Relaxed structures from a DFT study of interstitial O near the interface of amorphous HfO2 on amorphous InGaZn4O7

They can include metastable forms and reference structures, such as a clean host or a free molecule. Learned potentials proposed many of the starting structures, and made any amorphous part.

A periodic cell (Ga22Hf80In22O315Zn88, charge +1, net moment 1 μB), relaxed in HSE06:
527
Lattice="11 11 0 -11 11 0 0 0 26.5684" pbc="T T T"
O 4.402 8.647 0.147
O -6.65 8.587 0.201
O -0.05 7.117 0.549
O -0.036 18.095 0.532
O 2.962 6.507 0.659
O 2.933 17.456 0.669
O 6.83 8.927 0.841
O -1.265 20.475 0.847
In 1.444 2.517 0.875
O -1.285 9.481 0.871
In 1.467 13.464 0.862
O -4.269 8.896 0.96
Zn 0.181 21.772 1.044
Zn -3.643 7.056 1.124
Zn 0.17 10.764 1.062
Zn -3.611 18.053 1.058
O -4.834 5.52 1.328
O -4.812 16.524 1.286
Zn 2.87 8.379 1.449
Zn -5.07 12.751 1.4
Zn 5.93 12.774 1.427
O 1.319 4.486 1.481
Zn -8.171 8.334 1.507
O -9.144 9.945 1.537
O 1.879 9.975 1.5
In 8.005 10.482 1.548
O -5.849 10.961 1.521
O 5.189 10.955 1.496
O 1.25 15.429 1.462
In -3.037 10.436 1.576
Zn 4.437 6.008 1.948
O -0.135 1.564 2.017
Zn 4.423 17.011 1.986
O -0.124 12.533 2.053
Zn -0.817 7.895 2.193
Zn -7.685 11.054 2.188
Zn 3.351 11.059 2.177
Zn -0.808 18.892 2.174
O -3.187 12.374 2.265
O 7.834 12.396 2.286
Zn 5.577 9.109 2.427
O -5.667 14.234 2.448
Zn -5.484 9.107 2.546
O -8.385 12.854 2.486
O 2.639 12.853 2.479
O 5.409 14.199 2.589
O -2.102 4.096 2.695
Zn -4.083 4.346 2.715
O -2.132 15.066 2.689
Zn -4.111 15.323 2.686
O -2.55 18.201 2.75
Ga -1.694 2.337 2.774
O -2.552 7.215 2.791
Ga -1.704 13.309 2.759
O -6.791 7.772 2.913
O 4.266 7.799 2.856
Zn 1.496 5.171 3.234
Zn 1.477 16.135 3.205
O 7.061 9.915 3.535
O 3.484 5.419 3.612
O -3.953 9.921 3.584
O 3.454 16.384 3.617
Zn 0.99 1.838 3.736
O 0.127 6.489 3.67
Zn 0.994 12.821 3.732
In -7.252 14.204 3.715
In 3.749 14.188 3.742
O 0.12 17.477 3.653
O -0.726 9.15 3.922
O -0.742 20.142 3.91
O -7.008 10.558 4.029
O 3.991 10.573 4.022
In -1.948 5.678 4.135
In -1.962 16.661 4.107
O 1.747 3.525 4.442
Zn -2.771 8.648 4.436
Zn 8.218 8.625 4.387
Zn -5.208 11.208 4.394
Zn 5.798 11.182 4.389
O 1.73 14.505 4.439
O -1.024 1.859 4.503
O -1.053 12.852 4.506
O -3.902 4.862 4.63
Ga 3.666 7.064 4.566
O 2.209 8.334 4.589
O -3.934 15.863 4.594
Ga 3.603 18.004 4.64
O 2.18 19.329 4.602
Zn -0.855 10.92 4.734
Zn 10.148 10.915 4.729
Ga 0.419 7.933 4.782
Ga 0.394 18.922 4.773
O -5.954 13.08 5.002
O 5.031 13.058 5.04
O -9.723 11.285 5.102
O 1.28 11.287 5.109
Ga -8.266 10.006 5.179
Ga 2.745 10.019 5.181
Zn -4.612 14.36 5.521
Zn 6.373 14.35 5.503
O -2.715 18.16 5.647
O -2.714 7.171 5.677
O -5.951 7.37 5.718
O 5.064 7.386 5.702
O -0.954 15.94 5.85
Zn 1.053 4.668 5.929
O -0.95 4.942 5.868
Zn 1.052 15.667 5.909
Zn -1.423 3.044 6.106
Zn -4.471 6.133 6.09
O -2.099 10.402 6.122
O 8.915 10.411 6.124
Zn -1.422 14.041 6.098
Zn -4.472 17.132 6.077
O 2.364 6.067 6.308
O 2.396 17.075 6.259
O 6.03 10.839 6.377
O -4.987 10.852 6.384
O 0.084 7.925 6.579
O 0.081 18.91 6.577
Ga 1.196 1.331 6.656
Ga 1.196 12.336 6.66
O -3.223 13.414 6.744
O 7.781 13.412 6.743
Zn -5.637 8.976 6.758
Zn 5.368 8.978 6.765
Zn -6.319 12.322 6.751
Zn 4.685 12.294 6.77
O 0.472 2.974 6.932
O -7.703 9.484 6.892
O 3.312 9.501 6.891
Ga -3.309 11.502 6.949
Ga 7.699 11.503 6.949
O 0.472 13.98 6.929
O -5.633 15.507 6.897
O 5.366 15.504 6.896
In -1.532 6.557 7.329
In -1.536 17.553 7.316
Zn -0.807 9.557 7.373
O -8.131 12.117 7.394
O 2.864 12.122 7.409
Zn -0.805 20.553 7.372
Zn 3.71 5.293 7.497
Zn 3.717 16.294 7.501
Zn 1.985 7.634 7.571
Zn 1.998 18.657 7.553
O 0.133 0.277 7.724
O 0.122 11.285 7.723
O -3.363 5.524 7.999
O -3.365 16.528 7.989
O -4.653 8.345 8.367
O 6.35 8.343 8.369
In -4.42 14.667 8.441
In 6.586 14.661 8.43
Ga -8.33 10.453 8.474
Ga 2.671 10.45 8.477
O -5.753 13.025 8.495
O 5.251 13.02 8.502
Zn 0.651 3.886 8.728
O -0.316 5.57 8.741
Zn 0.647 14.884 8.725
O -0.323 16.566 8.734
O -1.602 8.385 8.756
O 1.471 9.078 8.846
O -3.297 11.26 8.756
O 7.706 11.26 8.757
O -1.604 19.381 8.751
O 1.469 20.081 8.846
O 2.618 4.144 8.912
O 3.505 6.892 8.867
O 2.614 15.147 8.898
O 3.493 17.892 8.856
Zn -7.668 13.352 9.213
Zn 3.33 13.353 9.209
Ga 0.259 0.918 9.452
Zn -6.363 8.352 9.471
Zn 4.639 8.354 9.48
Ga 0.256 11.918 9.455
In -4.255 6.461 9.616
O -6.801 10.249 9.601
O 4.2 10.249 9.605
Zn -5.252 11.532 9.605
Zn 5.749 11.534 9.618
In -4.251 17.467 9.613
O -0.3 2.587 9.817
In -3.292 9.343 9.805
In 7.713 9.345 9.804
O -8.939 11.774 9.828
O 2.056 11.769 9.834
O -0.297 13.588 9.823
O -5.637 15.904 10.036
O 5.352 15.905 10.031
In -0.062 8.939 10.291
In -0.061 19.934 10.289
O -0.873 10.87 10.394
O 10.131 10.867 10.391
Zn -2.745 12.356 10.441
Zn 8.257 12.362 10.436
O -3.63 14.127 10.409
O 7.369 14.131 10.406
In 3.314 5.512 10.46
Ga -0.725 5.927 10.469
In 3.304 16.51 10.453
Ga -0.723 16.923 10.464
O -2.571 6.126 10.887
O -4.939 7.986 10.863
O 6.071 7.992 10.866
O -2.569 17.122 10.883
O -6.921 13.094 11.048
O 4.075 13.096 11.043
O 0.512 7.133 11.084
O -4.096 10.985 11.092
O 6.913 10.984 11.094
O 0.517 18.127 11.078
Zn -5.428 14.354 11.371
Zn 5.569 14.358 11.362
O -2.072 8.87 11.492
In -7.663 10.988 11.534
In 3.333 10.99 11.535
O -2.064 19.866 11.489
Zn -2.579 4.278 11.642
Zn -2.576 15.274 11.643
O -0.579 4.564 11.72
O -0.579 15.562 11.72
Zn -0.235 2.636 11.773
Zn -0.234 13.634 11.779
O -9.395 9.818 11.939
O 1.6 9.822 11.942
O 2.303 4.617 12.082
O 3.708 6.93 12.063
O 2.299 15.608 12.075
O 3.706 17.917 12.069
Zn 2.052 7.97 12.173
Zn -1.58 10.622 12.242
Zn 9.423 10.623 12.237
Zn 2.052 18.966 12.176
O -1.92 12.606 12.297
O 9.082 12.607 12.292
Zn -8.253 13.684 12.398
Zn 2.751 13.682 12.407
Zn -2.707 7.395 12.556
Ga -5.836 7.954 12.568
Ga 5.165 7.96 12.568
O -6.29 9.74 12.587
O 4.711 9.748 12.59
Zn -2.7 18.39 12.551
Zn -4.633 10.791 12.941
Zn 6.37 10.793 12.941
O 1.021 1.848 12.973
O 1.022 12.85 12.985
Zn 0.549 5.471 13.078
Zn 0.539 16.47 13.085
O -5.858 15.024 13.171
O 5.144 15.022 13.166
O -4.469 7.039 13.432
O 6.536 7.043 13.429
O -7.28 11.943 13.46
O 3.724 11.955 13.455
O -2.824 4.115 13.567
Zn 3.479 5.117 13.629
O -2.823 15.111 13.568
Zn 3.484 16.131 13.604
Zn -9.952 10.873 13.693
Zn 1.044 10.877 13.697
O 1.385 7.143 13.787
O -4.464 12.626 13.783
O 6.544 12.626 13.78
O 1.386 18.138 13.787
O -1.456 6.679 13.896
O -0.802 9.989 13.885
Ga -2.737 13.282 13.863
Ga 8.27 13.286 13.857
O -1.451 17.667 13.893
O -0.801 20.986 13.879
Zn -4.516 5.094 13.991
Zn -4.513 16.098 13.978
Zn -0.259 8.14 14.342
O -3.84 9.603 14.29
O 7.161 9.605 14.29
Zn -0.26 19.137 14.34
O 2.949 3.209 14.403
O 2.956 14.215 14.419
O -0.075 4.288 14.644
Zn -6.934 10.268 14.612
Zn 4.067 10.277 14.61
O -6.497 8.222 14.741
O 4.504 8.223 14.737
Hf -6.2 13.242 14.677
Hf 4.811 13.248 14.671
O -0.076 15.284 14.655
O -8.826 9.735 14.907
O 2.176 9.747 14.906
Hf 1.126 2.704 14.979
Hf 1.132 13.707 14.988
O -1.71 12.538 15.191
O 9.301 12.548 15.185
Hf -1.721 5.281 15.362
O 3.09 5.775 15.438
Hf 2.567 7.736 15.431
Hf -2.268 10.345 15.375
Hf 8.736 10.346 15.371
Hf -1.727 16.274 15.367
O 3.113 16.773 15.419
Hf 2.567 18.728 15.439
Hf -4.509 7.862 15.535
Hf 6.497 7.861 15.527
O -3.735 5.916 15.623
O -10.027 11.872 15.595
O 0.967 11.877 15.608
O -3.739 16.909 15.618
O -6.238 11.705 16.026
O 4.769 11.709 16.019
O -5.909 14.784 16.03
O 5.12 14.787 16.025
O -2.542 8.371 16.128
O -2.53 19.363 16.107
O -2.805 3.787 16.246
O 0.634 7.976 16.176
O -2.811 14.776 16.246
O 0.632 18.955 16.172
O 7.532 11.483 16.546
O -0.764 10.025 16.629
O -3.478 11.475 16.55
O -0.758 21.019 16.618
O 1.812 3.329 16.807
O 1.818 14.331 16.82
Hf -9.7 10.3 16.87
Hf 1.294 10.298 16.873
O -5.621 6.584 17.028
O 5.37 6.584 17.012
O -5.145 9.114 17.015
O 5.87 9.117 17.011
Hf 3.369 4.641 17.11
O -1.181 6.056 17.147
Hf 3.393 15.627 17.078
O -8.114 8.785 17.209
O 2.888 8.788 17.203
Hf -2.283 13.072 17.232
Hf 8.724 13.087 17.222
O -1.194 17.047 17.161
Hf -4.406 4.737 17.379
Hf -4.427 15.719 17.363
Hf -0.927 8.07 17.468
Hf -0.923 19.067 17.46
Hf -5.16 11.075 17.665
Hf 5.846 11.082 17.661
O -0.76 3.531 18.066
O -9.071 11.725 18.079
O 1.923 11.72 18.09
O -0.768 14.511 18.066
Hf -6.548 7.934 18.205
Hf 4.463 7.941 18.185
O -0.854 1.057 18.297
O 2.966 6.233 18.308
O -0.861 12.05 18.319
O -3.756 13.877 18.343
O 7.24 13.877 18.334
O 2.965 17.214 18.265
Hf 0.897 2.328 18.515
Hf 0.901 13.326 18.529
O -6.137 15.259 18.484
O 4.873 15.261 18.482
O 0.285 9.433 18.673
O -3.36 16.807 18.74
O 0.289 20.435 18.659
O -3.321 5.822 18.757
O -2.259 8.687 18.943
O -2.279 19.697 18.902
O -6.264 9.884 18.977
O 4.73 9.895 18.966
O -3.498 11.303 19.008
O 7.496 11.303 19.004
O 2.307 3.81 19.212
Hf -1.453 5.109 19.194
O -5.911 12.492 19.22
O 5.085 12.501 19.211
O 2.311 14.794 19.238
Hf -1.508 16.075 19.177
O 0.317 6.897 19.369
O 0.363 17.926 19.377
Hf -1.636 10.621 19.579
Hf 9.368 10.62 19.561
O -5.346 7.433 19.832
O 5.625 7.448 19.833
Hf 1.885 16.702 20.04
Hf 1.86 5.696 20.077
Hf -6.834 14.235 20.078
Hf 4.184 14.238 20.08
Hf -3.337 7.689 20.306
Hf 7.649 7.717 20.279
Hf -3.819 12.974 20.324
Hf 7.202 12.99 20.302
O -2.358 3.644 20.386
Hf 1.042 8.767 20.381
O -2.392 14.645 20.422
Hf 1.067 19.76 20.356
O 0.624 2.016 20.531
O -8.608 10.316 20.537
Hf 4.34 10.985 20.547
O 0.609 13.009 20.544
O 2.824 18.615 20.511
O 2.762 7.596 20.598
O 2.38 10.308 20.55
Hf -6.652 10.974 20.555
O -0.052 4.685 20.734
O -0.073 15.679 20.704
O 8.98 12.127 20.846
O -1.985 17.442 20.84
O -1.998 6.413 20.924
O -2.034 12.121 20.875
O -0.137 10.359 21.103
O -5.117 14.431 21.085
O 5.896 14.413 21.11
O 3.618 16.066 21.125
O -0.119 21.349 21.06
O 3.572 5.01 21.166
O -7.682 12.669 21.182
O 3.306 12.666 21.174
O -2.671 9.526 21.324
O 8.361 9.523 21.288
O -4.843 11.495 21.421
O 6.153 11.523 21.419
Hf -1.006 2.739 21.58
Hf -6.313 7.418 21.644
Hf -1.014 13.725 21.587
Hf 4.671 7.441 21.66
Hf -9.428 11.696 21.807
Hf 1.568 11.693 21.826
O -6.3 9.453 21.909
O 4.698 9.477 21.907
O -0.065 8.022 22.098
O 6.703 8.012 22.144
O -0.086 19.013 22.082
O -4.3 7.961 22.17
O 1.431 17.021 22.243
O 1.414 5.987 22.313
Hf -0.723 16.902 22.335
Hf -0.744 5.896 22.44
O -5.347 5.868 22.672
O 5.697 5.925 22.65
Hf -4.413 10.039 22.732
Hf 6.588 10.07 22.72
O -3.216 13.508 22.695
O 7.881 13.546 22.672
Hf 9.861 9.882 22.839
Hf -1.206 9.91 22.879
Hf -4.415 15.12 22.895
O -0.133 1.18 22.951
O -9.323 9.726 22.984
O 1.697 9.77 23.018
O -0.129 12.259 22.987
O 1.884 14.466 23.017
Hf 6.589 15.088 22.951
O 1.834 3.362 23.104
Hf 3.052 4.796 23.15
Hf 3.169 15.878 23.122
O -0.675 3.956 23.2
O -0.694 14.952 23.205
O -2.709 16.592 23.274
O 3.523 18.215 23.328
O -2.745 5.518 23.393
O 3.533 7.269 23.351
Hf 1.506 7.758 23.482
O 8.282 10.931 23.54
Hf 1.491 18.727 23.478
O -2.775 10.965 23.609
O 4.677 14.513 23.647
O -6.304 14.522 23.651
O -2.242 8.343 23.837
O -8.632 12.021 23.759
O 2.34 12.091 23.776
O -2.244 19.366 23.861
Hf -3.92 7.074 24.12
Hf 7.082 7.101 24.071
O -5.294 11.572 24.156
O 5.742 11.606 24.222
Hf 0.731 13.624 24.393
Hf 0.59 2.477 24.49
O -0.057 6.736 24.479
O -5.047 8.844 24.506
O 6.006 8.887 24.485
O -0.073 17.713 24.454
O -0.205 9.654 24.709
Hf 7.773 12.532 24.661
Hf -3.555 12.552 24.743
O -0.171 20.61 24.697
Hf -6.955 12.9 24.803
Hf 4.087 12.919 24.842
Zn -1.82 4.14 24.887
O 2.482 5.698 24.897
O -3.645 14.729 24.898
Zn -1.831 15.551 24.853
O 2.446 16.7 24.874
Hf -9.144 10.443 24.967
Hf 1.839 10.482 24.989
O 7.221 14.609 24.958
O -1.433 2.114 25.095
O -1.45 12.934 25.077
O -5.435 6.113 25.27
O 5.593 6.154 25.254
O 2.161 8.458 25.284
O 2.187 19.438 25.262
Hf -7.116 7.172 25.493
Hf 3.908 7.208 25.472
O 2.44 13.94 25.649
Hf -1.16 19.087 25.634
O 2.522 2.86 25.709
Hf -1.164 8.104 25.65
O -7.325 11.032 25.724
O 3.672 11.05 25.718
O -0.06 15.101 25.694
O 0.056 4.084 25.75
O -2.74 17.812 25.849
O -2.81 6.972 25.91
O 0.832 0.878 26.029
Hf 5.565 10.201 26.045
O 0.809 11.911 26.045
Hf -5.49 10.11 26.102
O -5.485 13.441 26.134
Zn -4.969 15.42 26.208
O -3.737 11.184 26.261
O 7.305 11.375 26.297
O -1.969 13.146 26.257
Zn 5.928 15.399 26.26
Hf 1.115 5.655 26.424
O 5.17 13.581 26.356
Hf 1.095 16.608 26.416
